DFT results

compound	system	method	remark	result
Si	complex of the F interstitial and a substitutional Se atom, charge +1, C1 symmetry, local vibrational mode: the only one, mainly a stretch of Si-F	HSE06 at r2SCAN's lattice	-	harmonic wavenumber (64-site cell, one k-point) 833 cm-1
SiICH₂CHCH₂(ads) on NiSi₂(111) with Si termination	-	rev-vdW-DF2	-	shortest bond from adsorbate C to surface Si 1.98 Å; shortest bond from adsorbate Si to surface Si 2.41 Å; shortest bond from adsorbate Si to surface Ni 2.43 Å; longest C-C bond length within the adsorbate 1.57 Å; C-Si bond length within the adsorbate 1.91 Å; Si-I bond length within the adsorbate 2.54 Å
Ag impurity in a Σ7 [1̄11](321) symmetric tilt boundary of FCC Cu	areal solute density 1.05 atoms/nm²	RPBE	the same calculation in r2SCAN missed its lab check	segregation energy from its most stable site in bulk Cu (negative if bound) (most stable site) -0.47 eV
Ru_i in amorphous Al₂SiO₅	charge state +3, E_F at midgap, averaged over the lowest-energy site of each cell	DD-PBE0 on r2SCAN geometries	not checked against measurements; a learned potential made the glass	solution energy (against a free Ru atom) -1.06 eV
fluorine-passivated β-Ga₂O₃(010) with 11.6 fluorine atoms per nm²	reaction Ga* + F* + Sn(acac)2(g) → Ga(acac)* + SnF(acac)(g) at a top Ga atom (originally bonded to 3 F and 2 O), simulation cell with a 1.37 nm² cross-section parallel to the surface	ωB97M-V//r2SCAN+rVV10	not checked against measurements; the surface is metastable, as it has a lower form	reaction energy of the ligand's uptake -1.27 eV
clean (111) surface of platinum	one impact of a neutral 6.8 eV Xe atom, projectile launched 30° from the normal, aimed to miss one top-layer platinum atom by 0.92 Å and another by 1.86 Å, 0 K substrate	r2SCAN molecular dynamics	one trajectory, not a mean	greatest depth of the Xe (below the host's highest atom, negative above it) -1.64 Å; closest approach of the projectile to any Pt atom 2.18 Å; greatest recoil energy of any of the slab's Pt atoms 1.79 eV
amorphous In-Ga-Zn oxide (In:Ga:Zn = 2:1:3)	O atom (bonded to 1 In, 1 Ga and 2 Zn; 2.99 Å from the defect) at interstitial H (charge -1; as H on metal; nearest metals Zn at 1.6 Å, Zn at 1.9 Å, Zn at 2.8 Å, Zn at 3.0 Å and In at 3.1 Å)	r2SCAN	such values missed their lab check; a learned potential made the glass; the structure isn't a minimum in HSE06; usually not the lowest form at this charge	quadrupole coupling C_Q of ¹⁷O -3.70 MHz; field-gradient asymmetry η 0.79
gas-phase dissociative ionization e⁻ + Ru(PhEt)(chd) → Ru(chd)⁺ + PhEt + 2 e⁻	PhEt: ethylbenzene, chd: 1,3-cyclohexadiene	B2GP-PLYP-D3(BJ)//ωB97X-D3(BJ)	not checked against measurements	thermochemical threshold energy at 0 K 9.84 eV
isolated neutral Sr–Lu atom pair	lowest electronic state found, unrestricted calculation	scalar-relativistic r2SCAN	-	expectation value of S² (1.4 Å apart) 3.76; expectation value of S² (1.5 Å apart) 3.77; expectation value of S² (1.6 Å apart) 3.77; expectation value of S² (1.8 Å apart) 3.77; expectation value of S² (2 Å apart) 3.78; expectation value of S² (2.2 Å apart) 3.82
CH₃C(O)NCH* → CH₃C(O)NC* + H* on Rh(111)	-	harmonic transition-state theory on optB88-vdW//rev-vdW-DF2	the same calculation in rev-vdW-DF2 missed its lab check on barriers; the saddle has no imaginary mode on a rigid slab	log10 of the forward rate constant in s⁻¹ (200 °C) 9.5; log10 of the forward rate constant in s⁻¹ (300 °C) 10.2; log10 of the forward rate constant in s⁻¹ (400 °C) 10.7; log10 of the backward rate constant in s⁻¹ (300 °C, per site at unit coverages) 5.7
amorphous InGaZnO₄ with a low mass density of 5.24 g cm⁻³	O atom (bonded to 2 In and 1 Ga; 3.08 Å from the defect) at an O vacancy holding two H (charge 0; as two H on metals; the missing O was bonded to 2 In and 1 Ga; nearest metals Ga at 1.8 Å, In at 2.3 Å, In at 2.4 Å, Ga at 3.2 Å and Ga at 3.4 Å)	r2SCAN	such values missed their lab check; a learned potential made the glass	quadrupole coupling C_Q of ¹⁷O 5.00 MHz; field-gradient asymmetry η 0.71
In-doped wurtzite Ga₀.₇₅Sc₀.₂₅N with In on 16.7% of cation sites	zero stress, single Ga₂₈Sc₁₂In₈N₄₈ SQS, monodomain state	r2SCAN+rVV10	not checked against measurements	piezoelectric constant e33 1.51 C/m²; piezoelectric constant e31 -0.55 C/m²; piezoelectric constant e15 -0.30 C/m²; piezoelectric constant e31,f of a clamped film -1.26 C/m²
reaction NbCp(CO)* → Nb(Cp)* + CO* on Si-terminated NbSi2(10-12)	-	harmonic transition-state theory on rev-vdW-DF2	this method missed its lab check on barriers; no saddle, as the path falls straight to the products	log10 of the backward rate constant in s⁻¹ (300 °C, per site at unit coverages) 7.7
2H-WSe2 (P63/mmc) with V on 2% of the W sites (3.2×10²⁰ cm⁻³)	bulk layered crystal, periodic array of neutral dopants, at the undoped r2SCAN+rVV10 lattice, no spin-orbit coupling	TASK on r2SCAN+rVV10 geometries	not checked against measurements; the sampled k-points may miss some valleys	Fermi level below the valence band edge 0.172 eV; Fermi level below the conduction band edge 1.525 eV
acetylacetone (enol) adsorbed on bare RuAl(110)	coverage 1.00 per nm², intact	r2SCAN+rVV10	-	deformation energy of the surface 0.48 eV; deformation energy of the adsorbate 2.16 eV; interaction energy of the deformed adsorbate and surface -4.51 eV; nonlocal dispersion term of the adsorption energy -0.68 eV
transformation of CH₃C(O)OOH plus GeF(SiH₃)₃ into CH₃COOH plus GeF(SiH₃)₂(OSiH₃) under aqueous conditions	non-ionized species at 1 mol·L⁻¹ in pure water, solvent not modeled explicitly	LC-ωPBE-D3(BJ)/SMD//B3LYP-D4	checked against only a few measurements	Gibbs energy of reaction at 25 °C -435.9 kJ/mol
the aqueous oxidation of the Si-Si bond of SiH2(OH)-SiH3 (a cluster model of silicon) by HO2⁻	3 further explicit waters, etchant at 1 mol/L, multistep oxidation	r2SCAN-D4/SMD//B3LYP-D4	this method missed its lab check; the change with temperature is unreliable	log10 of the Eyring rate per bond in s⁻¹ (80 °C, 1 mol/L of etchant) 8.3
gas-phase reaction MeCpH → MeCp + H	MeCpH: 1-methylcyclopentadiene	RPBE//PBE0-D3(BJ)	-	reaction enthalpy at 298 K 310.5 kJ/mol
amorphous In-Ga-Zn oxide (In:Ga:Zn = 1:1:4)	Zn atom (bonded to 4 O; 3.28 Å from the defect) at interstitial H (charge +1; as a hydroxyl; nearest metals Zn at 2.4 Å, Ga at 2.5 Å, Zn at 2.7 Å, Zn at 2.7 Å and Zn at 2.7 Å)	r2SCAN	not checked against measurements; a learned potential made the glass; includes a lasting rearrangement of the glass; without the cell's charged background, about 0.2 eV higher per unit of positive charge; with the core hole its sign may differ	initial-state Zn 1s binding-energy shift (relative to its element's mean in the defect-free film) 0.11 eV; initial-state Zn 1s binding-energy shift (relative to the same atom without the defect) 0.00 eV
amorphous In-Ga-Zn oxide (In:Ga:Zn = 2:3:1)	Zn atom (bonded to 4 O at 1.92 to 2.22 Å), defect-free, quenched sample 2	r2SCAN with semicore states	such values missed their lab check; a learned potential made the glass	quadrupole coupling C_Q of ⁶⁷Zn 33.2 MHz
C–H bond scission in C5H6* to give C5H5* and H* on W(110)	-	optB88-vdW//rev-vdW-DF2	the same calculation in rev-vdW-DF2 missed its lab check	activation barrier from the adsorbed reactant 0.31 eV; energy of the transition state relative to the gas-phase reactant -2.10 eV
α-cristobalite SiO₂(101) with 4.9 single Si-OH groups per nm²	reaction O-SiMe3* + H → O-SiMe2* + CH4 (ligand's removal by a hydrogen atom; following O-H* + SiMe3(NMe2) → O-SiMe3* + HNMe2; the grafted Si is bonded to one O of the surface), cell cross-section 1.63 nm² parallel to the surface	r2SCAN+rVV10	-	H-C distance at the transition state (a bond that the reaction forms) 1.41 Å; Si-C distance at the transition state (a bond that the reaction breaks) 2.21 Å; lower bound on the transition state's imaginary frequency 891 cm-1
gas-phase reaction TaF4(NEt2) → TaF3(NEt2) + F	-	a collision-limit estimate on CCSD(T)//PBE0-D3(BJ)	not checked against measurements	log10 of an upper bound on the high-pressure rate constant in s⁻¹ (200 °C) -47.5; log10 of an upper bound on the high-pressure rate constant in s⁻¹ (300 °C) -36.1; log10 of an upper bound on the high-pressure rate constant in s⁻¹ (400 °C) -28.1
AlN	Si atom occupying an Al lattice site, charge 0, spin 1/2, about Cs symmetry, nucleus: N with 1 Si at 1.81 Å and 3 Al at 1.90 to 1.92 Å, 1.81 Å from the atom with the most spin	r2SCAN on HSE06 geometries	this charge is never the stable one; in a test radical the isotropic part was over 25% off the all-electron value	isotropic ¹⁴N hyperfine coupling a 38.4 MHz; axial ¹⁴N hyperfine coupling b (A∥ = a + 2b) 1.36 MHz